DFT results

Crystal & Symmetry & System & Theory & Remark & Result \\
\hline
W3MoTe8 & P-6m2 & As substituting for Te (site 1 of 4), 12.5% As & rVV10 & doubtful: the cells may differ in a second way, such as a distortion that only some of them made, so their differences needn't come from the stated change & total magnetization of the cell 0.278 μ_B; maximum atom-resolved spin moment 0.110 μ_B \\
Sc$_{2}$InGaN$_{4}$ & P2$_{1}$/m & substitutional Cd impurity at the Ga site, substitution level 1/4 & PBEsol & - & total magnetization of the cell 0.938 μ_B; maximum atom-resolved spin moment 0.136 μ_B \\
SnGeSiN$_{4}$ & Pm & substitutional Ga impurity at the Sn site (site 1 of 2), substitution level 1/4 & PBE & doubtful & total magnetization of the cell 0.164 μ_B; maximum atom-resolved spin moment 0.022 μ_B \\
AlTlS$_{2}$ & P6$_{3}$/mmc & substitutional Mn impurity at the Al site, substitution level 1/8 & optB88-vdW & - & total magnetization of the cell 3.989 μ_B; maximum atom-resolved spin moment 3.702 μ_B \\
BiSbSeTe2 & - & Cd substituting for Bi in a sheet, 1 in 4 & PBEsol & doubtful & total magnetization of the cell 0.094 μ_B; maximum atom-resolved spin moment 0.018 μ_B \\
γ-trisilicon tetranitride & - & substitutional In impurity at the Si site (6-fold site), substitution level 1/12 & PBE & doubtful & total magnetization of the cell 0.444 μ_B; maximum atom-resolved spin moment 0.029 μ_B \\
inverse spinel Zn2SnO4 & Imma & W substituting for Sn, 1 in 4 & PBE & doubtful: the moment doesn't fit the electron count, so bands are partly filled on this k-mesh & total magnetization of the cell 0.957 μ_B; maximum atom-resolved spin moment 0.674 μ_B \\
calcium selenate (CaSeO$_{4}$) & P6$_{2}$22 & neutral Ca vacancy defect, 36-site supercell & PBEsol & doubtful: the moment doesn't fit the electron count, so bands are partly filled on this k-mesh & total magnetization of the cell 0.557 μ_B; maximum atom-resolved spin moment 0.074 μ_B \\
defect chalcopyrite zinc indium selenide & - & neutral In vacancy defect (site 2 of 2), (001)-oriented, in-plane biaxial strain of -1%, supercell size 35 atoms & PBEsol & - & total magnetization of the cell 1 μ_B; maximum atom-resolved spin moment 0.120 μ_B \\
ZrHfO$_{4}$ & P-4m2 & substitutional Sc impurity at the Hf site, substitution level 1/4 & PBEsol & doubtful & total magnetization of the cell 0.249 μ_B; maximum atom-resolved spin moment 0.018 μ_B \\
CoNiTi$_{2}$O$_{6}$ & R3 & substitutional Fe impurity at the Co site, substitution level 1/4 & WC & - & total magnetization of the cell 21 μ_B; maximum atom-resolved spin moment 3.824 μ_B \\
Ge$_{5}$Si$_{3}$ & P3m1 & neutral Si vacancy defect (site 2 of 3), 32-site supercell & mBJ & - & total magnetization of the cell 0.001 μ_B; maximum atom-resolved spin moment 0.000 μ_B \\
InGa$_{2}$N$_{3}$ & P6$_{3}$mc & neutral In vacancy defect, 36-site supercell & PBE+D3 & - & total magnetization of the cell 3 μ_B; maximum atom-resolved spin moment 0.263 μ_B \\
SiSSe & P1 & substitutional P impurity at the Se site (site 1 of 4), doped with 12.5% phosphorus & PBE & - & total magnetization of the cell 1 μ_B; maximum atom-resolved spin moment 0.755 μ_B \\
W$_{4}$S$_{7}$Te & P3m1 & substitutional Bi impurity at the W site (site 2 of 4), doped with 8.33% bismuth & LDA & doubtful & total magnetization of the cell 0.198 μ_B; maximum atom-resolved spin moment 0.047 μ_B \\
AlVC$_{2}$ & P6$_{3}$mc & neutral C vacancy defect (next to 3 Al and 1 V), 32-site supercell & optB88-vdW & doubtful & total magnetization of the cell 0.468 μ_B; maximum atom-resolved spin moment 0.188 μ_B \\
BeBr2 & Ibam & neutral Br vacancy, 30-atom cell & r²SCAN+D3(BJ) & - & total magnetization of the cell 1 μ_B; maximum atom-resolved spin moment 0.143 μ_B \\
spinel magnesium cobaltite & - & neutral Co vacancy defect, 28-site supercell & PBE & - & total magnetization of the cell 3 μ_B; maximum atom-resolved spin moment 0.393 μ_B \\
yttrium indate (YInO$_{3}$) & R32 & neutral Y vacancy defect, 30-site supercell & TPSS & - & total magnetization of the cell 3 μ_B; maximum atom-resolved spin moment 0.622 μ_B \\
lead difluoride (PbF$_{2}$) & R-3m & substitutional O impurity at the F site, biaxial ε$_{∥}$ = -3% on (111), doping level 1/16 & r²SCAN+rVV10 & - & total magnetization of the cell 1 μ_B; maximum atom-resolved spin moment 0.432 μ_B \\
Sr4MgZnN4 & Cmmm & neutral Sr vacancy (site 2 of 2), 30-atom cell & r²SCANh & doubtful & total magnetization of the cell 2 μ_B \\
LaYAl$_{2}$O$_{6}$ & R32 & neutral La vacancy defect, 40-site supercell & PBE & - & total magnetization of the cell 2.998 μ_B; maximum atom-resolved spin moment 0.283 μ_B \\
2H-molybdenum(IV) selenide & P6$_{3}$/mmc & substitutional Nb impurity at the Mo site, biaxial ε$_{∥}$ = +3.6% on (0001), doping level 1/8 & PBE & doubtful & total magnetization of the cell 0.051 μ_B; maximum atom-resolved spin moment 0.009 μ_B \\
LiH2N & C2 & O substituting for N, 1 in 8 & PBEsol & doubtful: the moment doesn't fit the electron count, so bands are partly filled on this k-mesh & total magnetization of the cell 0.624 μ_B; maximum atom-resolved spin moment 0.048 μ_B \\